r²SCAN+rVV10 predicts that the La3Ni4Ga7(51-2) surface (C2/m) (ISPIN = 1) has a work function of 3.36 eV.
r²SCAN+rVV10 predicts that the A15 Mo3Os(221) surface has a work function of 4.41 eV.